DFT results

| Crystal | System | Method | Remark | Initial-state contribution to the O 1s binding energy shift from the average over O atoms in the defect-free film [eV] | Initial-state contribution to the O 1s binding energy shift, referenced to the same atom with no defect present [eV] |
|---|---|---|---|---|---|
| amorphous Ga2O3 | O atom (bonded to 3 Ga; 2.76 Å from the defect) at an O vacancy holding two H (charge 0; as two H on metals; the missing O was bonded to 3 Ga; nearest metals Ga at 1.9 Å, Ga at 2.2 Å, Ga at 2.6 Å, Ga at 2.7 Å and Ga at 2.9 Å) | DFT (r2SCAN) | not checked against measurements; a learned potential made the glass; with the core hole its sign may differ | -0.16 | 0.00 |
| non-crystalline In–Ga–Zn oxide with [In]:[Ga]:[Zn] = 5:1:6 | O atom (bonded to 2 In and 2 Zn; 3.60 Å from the defect) at interstitial H (charge +1; as a hydroxyl; nearest metals Ga at 2.6 Å, In at 2.7 Å, In at 2.8 Å, In at 2.9 Å and Zn at 3.3 Å) | DFT (r2SCAN) | not checked against measurements; a learned potential made the glass; without the cell's charged background, about 0.2 eV higher per unit of positive charge; with the core hole its sign may differ | 0.05 | 0.06 |
| a-GaZnO (Ga:Zn = 5:1) | O atom (bonded to 3 Ga; 3.01 Å from the defect) at interstitial H (charge +1; as a hydroxyl; nearest metals Ga at 2.4 Å, Ga at 2.4 Å, Ga at 2.8 Å, Ga at 3.0 Å and Ga at 3.1 Å) | DFT (r2SCAN) | not checked against measurements; a learned potential made the glass; without the cell's charged background, about 0.2 eV higher per unit of positive charge; with the core hole its sign may differ | 0.13 | 0.23 |
| a-InZnO (In:Zn = 1:5) | O atom (bonded to 4 Zn; 3.15 Å from the defect) at an O vacancy holding one H (charge +1; as H on metal; the missing O was bonded to 4 Zn; nearest metals Zn at 1.9 Å, Zn at 2.0 Å, Zn at 2.2 Å, Zn at 2.3 Å and Zn at 2.7 Å) | DFT (r2SCAN) | not checked against measurements; a learned potential made the glass; without the cell's charged background, about 0.2 eV higher per unit of positive charge; with the core hole its sign may differ | 0.15 | 0.08 |
| amorphous In-Ga oxide (In:Ga = 1:5) | O atom (bonded to 3 Ga; 3.02 Å from the defect) at an O vacancy holding one H (charge -1; as H on metal; the missing O was bonded to 3 Ga; nearest metals Ga at 1.9 Å, Ga at 2.1 Å, Ga at 2.2 Å, Ga at 3.2 Å and Ga at 3.3 Å) | DFT (r2SCAN) | not checked against measurements; a learned potential made the glass; metals trap two of the electrons, and in HSE06 such forms are almost never as stable as charge +1; without the cell's charged background, about 0.2 eV higher per unit of positive charge; with the core hole its sign may differ | -0.25 | -0.12 |
| a-GaZnO (Ga:Zn = 2:1) | O atom (bonded to 2 Ga and 2 Zn; 2.81 Å from the defect) at interstitial H (charge -1; as a hydroxyl; nearest metals Zn at 2.3 Å, Ga at 2.4 Å, Zn at 2.9 Å, Ga at 2.9 Å and Ga at 3.1 Å) | DFT (r2SCAN) | not checked against measurements; a learned potential made the glass; metals trap two of the electrons; includes a lasting rearrangement of the glass; without the cell's charged background, about 0.2 eV higher per unit of positive charge; with the core hole its sign may differ | -0.42 | -0.86 |
| non-crystalline In–Ga–Zn oxide with [In]:[Ga]:[Zn] = 2:3:1 | O atom (bonded to 3 Ga; 2.92 Å from the defect) at interstitial H (charge +1; as a hydroxyl; nearest metals Ga at 2.3 Å, Ga at 2.5 Å, Ga at 2.5 Å, Ga at 2.9 Å and Zn at 3.0 Å) | DFT (r2SCAN) | not checked against measurements; a learned potential made the glass; includes a lasting rearrangement of the glass; without the cell's charged background, about 0.2 eV higher per unit of positive charge; with the core hole its sign may differ | 0.60 | 0.37 |
| a-InGaZnO4 (cooling rate 3 K/ps) | O atom (bonded to 1 In, 1 Ga and 1 Zn; 3.75 Å from the defect) at interstitial H (charge +1; as a hydroxyl; nearest metals Zn at 2.3 Å, Zn at 2.4 Å, Zn at 2.5 Å, Ga at 2.6 Å and In at 2.9 Å) | DFT (r2SCAN) | not checked against measurements; a learned potential made the glass; includes a lasting rearrangement of the glass; without the cell's charged background, about 0.2 eV higher per unit of positive charge; with the core hole its sign may differ | 0.30 | -0.01 |
| amorphous In-Ga oxide (In:Ga = 1:2) | O atom (bonded to 1 In and 2 Ga; 2.92 Å from the defect) at an O vacancy (charge 0; the missing O was bonded to 1 In and 2 Ga; nearest metals Ga at 1.6 Å, In at 1.7 Å, Ga at 1.9 Å, Ga at 3.0 Å and Ga at 3.4 Å) | DFT (r2SCAN) | not checked against measurements; a learned potential made the glass; with the core hole its sign may differ | -0.14 | -0.09 |
| amorphous In-Ga-Zn oxide (In:Ga:Zn = 1:4:1) | O atom (bonded to 3 Ga; 2.93 Å from the defect) at an O vacancy holding one H (charge +1; as H on metal; the missing O was bonded to 1 In, 2 Ga and 1 Zn; nearest metals Ga at 1.8 Å, In at 2.3 Å, Ga at 2.8 Å, Zn at 2.9 Å and Zn at 3.2 Å) | DFT (r2SCAN) | not checked against measurements; a learned potential made the glass; without the cell's charged background, about 0.2 eV higher per unit of positive charge; with the core hole its sign may differ | 0.56 | 0.22 |
| a-InZnO (In:Zn = 5:1) | O atom (bonded to 3 In; 3.62 Å from the defect) at two interstitial H from a split H2 (charge 0; as one H on metal and a hydroxyl; the metals nearest to either H are In at 1.8 Å, Zn at 2.3 Å, Zn at 2.4 Å, In at 2.8 Å and In at 2.8 Å) | DFT (r2SCAN) | not checked against measurements; a learned potential made the glass; with the core hole its sign may differ | -0.17 | 0.08 |
| a-InGaO (In:Ga = 3:1) | O atom (bonded to 2 In and 1 Ga; 2.06 Å from the defect) at an O vacancy (charge +2; the missing O was bonded to 2 In and 2 Ga; nearest metals Ga at 2.3 Å, In at 2.3 Å, Ga at 2.4 Å, In at 2.6 Å and Ga at 3.4 Å) | DFT (r2SCAN) | not checked against measurements; a learned potential made the glass; includes a lasting rearrangement of the glass; without the cell's charged background, about 0.2 eV higher per unit of positive charge; with the core hole its sign may differ | 0.25 | 0.56 |
| a-InGaO (In:Ga = 1:1) | O atom (bonded to 3 In; 2.81 Å from the defect) at interstitial H (charge +1; as a hydroxyl; nearest metals Ga at 2.5 Å, In at 2.7 Å, In at 2.7 Å, Ga at 2.8 Å and In at 3.1 Å) | DFT (r2SCAN) | not checked against measurements; a learned potential made the glass; without the cell's charged background, about 0.2 eV higher per unit of positive charge; with the core hole its sign may differ | -0.31 | -0.03 |
| non-crystalline In–Ga–Zn oxide with [In]:[Ga]:[Zn] = 3:1:2 | O atom (bonded to 2 In and 2 Zn; 3.68 Å from the defect) at interstitial H (charge -1; as a hydroxyl; nearest metals Ga at 2.3 Å, Zn at 2.5 Å, In at 2.6 Å, In at 2.8 Å and Zn at 2.8 Å) | DFT (r2SCAN) | not checked against measurements; a learned potential made the glass; it may ionize in a larger cell; metals trap two of the electrons, and in HSE06 such forms are almost never as stable as charge +1; without the cell's charged background, about 0.2 eV higher per unit of positive charge; with the core hole its sign may differ | 0.06 | -0.27 |
| a-GaZnO (Ga:Zn = 1:1) | O atom (bonded to 1 Ga and 2 Zn; 2.84 Å from the defect) at an O vacancy holding two H (charge 0; as two H on metals; the missing O was bonded to 2 Ga and 1 Zn; nearest metals Ga at 1.8 Å, Ga at 1.9 Å, Zn at 2.4 Å, Zn at 2.6 Å and Ga at 3.4 Å) | DFT (r2SCAN) | not checked against measurements; a learned potential made the glass; includes a lasting rearrangement of the glass; with the core hole its sign may differ | -0.57 | 0.00 |
| non-crystalline In–Ga–Zn oxide with [In]:[Ga]:[Zn] = 1:1:2 | O atom (bonded to 1 In, 1 Ga and 1 Zn; 2.96 Å from the defect) at an O vacancy holding one H (charge +1; as H on metal; the missing O was bonded to 1 Ga and 2 Zn; nearest metals Ga at 1.9 Å, Zn at 1.9 Å, Zn at 2.5 Å, Ga at 3.3 Å and Zn at 3.4 Å) | DFT (r2SCAN) | not checked against measurements; a learned potential made the glass; without the cell's charged background, about 0.2 eV higher per unit of positive charge; with the core hole its sign may differ | -0.04 | 0.18 |
| a-InZnO (In:Zn = 1:3) | O atom (bonded to 3 In and 1 Zn; 2.89 Å from the defect) at an O vacancy (charge +2; the missing O was bonded to 2 In and 2 Zn; nearest metals Zn at 2.3 Å, Zn at 2.4 Å, In at 2.5 Å, In at 2.6 Å and Zn at 2.9 Å) | DFT (r2SCAN) | not checked against measurements; a learned potential made the glass; without the cell's charged background, about 0.2 eV higher per unit of positive charge; with the core hole its sign may differ | 0.12 | 0.06 |
| non-crystalline In–Ga–Zn oxide with [In]:[Ga]:[Zn] = 3:2:1 | O atom (bonded to 3 In and 1 Zn; 2.68 Å from the defect) at an O vacancy (charge 0; the missing O was bonded to 2 In and 1 Ga; nearest metals In at 1.7 Å, In at 1.9 Å, Ga at 2.6 Å, Ga at 3.1 Å and Ga at 3.4 Å) | DFT (r2SCAN) | not checked against measurements; a learned potential made the glass; with the core hole its sign may differ | -0.33 | -0.07 |
| a-InZnO (In:Zn = 1:1) | O atom (bonded to 4 In; 3.56 Å from the defect) at an O vacancy (charge +2; the missing O was bonded to 2 In and 2 Zn; nearest metals Zn at 2.1 Å, In at 2.3 Å, Zn at 2.5 Å, In at 3.0 Å and In at 3.6 Å) | DFT (r2SCAN) | not checked against measurements; a learned potential made the glass; includes a lasting rearrangement of the glass; without the cell's charged background, about 0.2 eV higher per unit of positive charge; with the core hole its sign may differ | -0.21 | -0.30 |
| non-crystalline In–Ga–Zn oxide with [In]:[Ga]:[Zn] = 4:1:1 | O atom (bonded to 5 In; 3.20 Å from the defect) at an O vacancy (charge +2; the missing O was bonded to 3 In and 2 Zn; nearest metals In at 2.3 Å, Zn at 2.5 Å, In at 2.5 Å, Zn at 2.5 Å and In at 2.6 Å) | DFT (r2SCAN) | not checked against measurements; a learned potential made the glass; includes a lasting rearrangement of the glass; without the cell's charged background, about 0.2 eV higher per unit of positive charge; with the core hole its sign may differ | 0.25 | 0.14 |
| a-InGaO (In:Ga = 2:1) | O atom (bonded to 4 In; to 3 In without the defect; 2.41 Å from the defect) at an O vacancy holding one H (charge -1; as H on metal; the missing O was bonded to 2 In and 1 Ga; nearest metals In at 1.6 Å, Ga at 1.8 Å, In at 2.2 Å, In at 3.5 Å and In at 3.5 Å) | DFT (r2SCAN) | not checked against measurements; a learned potential made the glass; it may ionize in a larger cell; metals trap two of the electrons, and in HSE06 such forms are almost never as stable as charge +1; without the cell's charged background, about 0.2 eV higher per unit of positive charge; with the core hole its sign may differ | -0.28 | -0.05 |
| a-InZnO (In:Zn = 2:1) | O atom (bonded to 4 In; 3.55 Å from the defect) at an O vacancy holding two H (charge 0; as two H on metals; the missing O was bonded to 2 In and 2 Zn; nearest metals Zn at 2.1 Å, In at 2.3 Å, In at 2.5 Å, In at 3.0 Å and Zn at 3.3 Å) | DFT (r2SCAN) | not checked against measurements; a learned potential made the glass; includes a lasting rearrangement of the glass; with the core hole its sign may differ | -0.48 | -0.25 |
| non-crystalline In–Ga–Zn oxide with [In]:[Ga]:[Zn] = 10:1:1 | O atom (bonded to 4 In; 2.96 Å from the defect) at interstitial H (charge +1; as a hydroxyl; nearest metals Zn at 2.5 Å, In at 2.8 Å, In at 2.9 Å, In at 2.9 Å and In at 3.0 Å) | DFT (r2SCAN) | not checked against measurements; a learned potential made the glass; without the cell's charged background, about 0.2 eV higher per unit of positive charge; with the core hole its sign may differ | 0.30 | 0.20 |
| non-crystalline In–Ga–Zn oxide with [In]:[Ga]:[Zn] = 1:2:1 | O atom (bonded to 2 In, 1 Ga and 1 Zn; to 2 In and 1 Ga without the defect; 3.93 Å from the defect) at an O vacancy with two H 2.2 and 4.7 Å away (charge +2; as one H on metal and a hydroxyl; the missing O was bonded to 2 In, 1 Ga and 1 Zn; the metals nearest to the vacant site are Zn at 2.0 Å, Ga at 2.1 Å, In at 2.5 Å, In at 2.9 Å and Ga at 3.2 Å) | DFT (r2SCAN) | not checked against measurements; a learned potential made the glass; without the cell's charged background, about 0.2 eV higher per unit of positive charge; with the core hole its sign may differ | -0.26 | 0.02 |